Crystal	Space group	System	experiment	Functional	Remark	Result
cubic BaZn₃P₃	Pm3̄n, No. 223	Zn-site Cd (Cd_Zn), 1 of 12 replaced	-	BEEF-vdW	doubtful: it includes the strain energy of another functional's geometry	energy of substitution 0.6 eV
triclinic FeCo₂Ni₂	P1̄, No. 2	-	-	SOGGA	-	magnetic moment per atom 1.4 μB/atom
tetragonal Ru₂CoNi₂Al₅	P4/mmm, No. 123	(1 1 0) surface, thickness t = 4.2 Å	-	PBEsol	-	work function Φ 4.9 eV
triclinic Na₈Mo₂N₄S₃O	P1, No. 1	-	-	r²SCAN	-	volume 19 Å3/atom
trigonal CrTiHfN₃	P3m1, No. 156	(112̄0) surface, thickness t = 6.1 Å	-	PBEsol+DMFT	not the ground state	maximum long-time d-shell magnetic moment in the paramagnetic phase 2.991 Bohr magnetons; maximum equal-time d-shell moment 3.338 Bohr magnetons
tetragonal Fe₃ZnAl₄	P4/mmm, No. 123	Zn-site Hg (Hg_Zn), 1 of 4 replaced	-	r²SCAN	doubtful	near-Fermi-level density of states (DOS, window half-width ≈ 0.4 eV) 0.500 states/eV per atom; spin polarization ratio near the Fermi energy -2.87 %; net spin magnetic moment per cell 7.002 Bohr magnetons; maximum spin magnetic moment on a single atom 2.482 Bohr magnetons
Li2Ti3O7	P21/m	-	-	r²SCAN	-	calculated largest gap near EF 3.544 eV; calculated electronic gap between occupied and empty levels 3.544 eV
orthorhombic UPt	Cmcm, No. 63	(0 0 1) surface, thickness t = 9.9 Å	bulk UPt (phase not stated): band gap = 0 eV (a metal, no gap)	BEEF-vdW	-	calculated energy band gap 0.0 eV
orthorhombic K₂MgH₃F	Immm, No. 71	(1 0 0) surface, thickness t = 9.9 Å	-	HSE06	-	CBM depth below vacuum 0.8 eV
Na2CdSTe	P3m1	(11-20) surface, 4.6 Å film	-	HSE06	-	ionisation energy 4.9 eV
LaYAgAl	P4mm	(110) surface, 7.6 Å film	-	LDA	-	calculated energy band gap 0.0 eV
BaPdS₂	-	(110)-oriented film, slab thickness of about 11 Å	-	HSE06	-	calculated energy band gap 1.5 eV
V6RuPd	Pm-3	-	-	LDA	-	near-Fermi-level density of states (DOS, window half-width ≈ 0.4 eV) 0.998 states/eV per atom
LaYAgCu	P4mm	(110) surface, 10.0 Å film	-	HSE06	-	near-Fermi-level density of states (DOS, window half-width ≈ 0.2 eV) 0.748 states/eV per atom
triclinic K₂AsHF₆	P1, No. 1	neutral K vacancy (V_K) (6-fold site), 30-atom simulation cell	-	DD-r2SCANH	-	calculated electronic gap between occupied and empty levels 6.315 eV; net spin magnetic moment per cell 1 Bohr magnetons; maximum spin magnetic moment on a single atom 0.349 Bohr magnetons
monoclinic TiTa₂Se₄	C2/m, No. 12	(1 1 0) surface, thickness t = 13.1 Å	-	HISS	-	maximum spin magnetic moment on a single atom 1.543 Bohr magnetons